First-principles data

compound; system; method; remark; energy of mixing from GaTe and InTe as such sheets [meV/atom]
indium gallium telluride (InGaTe₂); isolated sheet; DFT (PBE); doubtful: it includes the strain energy of another functional's geometry; 8.241
indium gallium telluride (In₅GaTe₆); isolated sheet; HSE03; doubtful: it includes the strain energy of another functional's geometry; 6.423